Simulation summary

formula & case & functional & result \\
\hline
Kr + Ba system (two neutral atoms in free space) & different orbitals for different spins, lowest state found & scalar-relativistic r²SCAN & S² expectation value at an internuclear distance of 1.4 Å 2.39; S² expectation value at an internuclear distance of 1.5 Å 2.00; S² expectation value at an internuclear distance of 1.6 Å 2.00; S² expectation value at an internuclear distance of 1.8 Å 0.00; S² expectation value at an internuclear distance of 2 Å 0.00; S² expectation value at an internuclear distance of 2.2 Å 0.00 \\
As + Cs system (two neutral atoms in free space) & different orbitals for different spins, lowest state found & scalar-relativistic r²SCAN & S² expectation value at an internuclear distance of 1.3 Å 0.00; S² expectation value at an internuclear distance of 1.4 Å 0.00; S² expectation value at an internuclear distance of 1.5 Å 0.00; S² expectation value at an internuclear distance of 1.6 Å 0.00; S² expectation value at an internuclear distance of 1.8 Å 0.00; S² expectation value at an internuclear distance of 2 Å 0.00 \\
Mo + Ru system (two neutral atoms in free space) & different orbitals for different spins, lowest state found & scalar-relativistic r²SCAN & S² expectation value at an internuclear distance of 1.3 Å 2.01; S² expectation value at an internuclear distance of 1.4 Å 2.09; S² expectation value at an internuclear distance of 1.5 Å 2.29; S² expectation value at an internuclear distance of 1.6 Å 2.22; S² expectation value at an internuclear distance of 1.8 Å 2.17; S² expectation value at an internuclear distance of 2 Å 2.30 \\
S + Ga system (two neutral atoms in free space) & different orbitals for different spins, lowest state found & scalar-relativistic r²SCAN & S² expectation value at an internuclear distance of 0.5 Å 0.76; S² expectation value at an internuclear distance of 0.6 Å 0.75; S² expectation value at an internuclear distance of 0.7 Å 0.75; S² expectation value at an internuclear distance of 0.8 Å 0.75; S² expectation value at an internuclear distance of 0.9 Å 0.75; S² expectation value at an internuclear distance of 1 Å 0.75 \\